crystal & symmetry & system & experimental value & theory & remark & result \\
\hline
Ba$_2$Ca$_2$SbBiS(100) & I4mm, tetragonal & 5.2 Å film & - & GGA-PBEsol & - & IP 3.1 eV \\
Nb$_2$V$_3$Mo$_2$(0001) & R$\bar{3}$m, rhombohedral & 6.2 Å film & - & r²SCAN & - & computed energy band gap 0.0 eV \\
NiAgZn$_4$(100) & C2/m, monoclinic & 17.2 Å film & - & GGA-PBEsol & doubtful & density of states N(E) averaged over approximately E$_F$ ± 0.2 eV 0.292 states/eV per atom \\
SrIn2SnO6 & R-3 & - & - & GGA-PBEsol & - & K$_0$ 93 GPa \\
SrCaSn$_2$Te$_4$ & P2/m, monoclinic & Bi-on-Sn substitution (BiSn) (site 1 of 2), 1 in 8 & - & HSE & doubtful: the k-mesh, or the interpolation on it, may be too coarse & computed width of the largest electronic gap close to E$_F$ 1.214 eV \\
PdCu$_3$(100) & I4/mmm, tetragonal & 5.5 Å film & bulk PdCu3 (Fm-3m): band gap 0 eV (a metal, no gap) & HSE & - & computed energy band gap 0.0 eV \\
SrCa2N2 & P-3m1 & Si substituting for N, 1 in 12 & - & r²SCAN & - & total spin moment m$_s$ of the cell 1 μ_B \\
Mg6Pd2Zn & P-3m1 & - & - & TM & - & density of states N(E) averaged over approximately E$_F$ ± 0.2 eV 0.276 states/eV per atom \\